ordered BeSnP1.5As0.5 in No. 5 (-1.2% biaxial strain in the (001) plane) was studied in GGA-PBEsol (remark: doubtful), where its total (electronic + ionic) dielectric constant equals 13.7.
Within r²SCAN, HfTaRh2 in No. 2 is found to have a formation enthalpy of -0.67 eV per atom.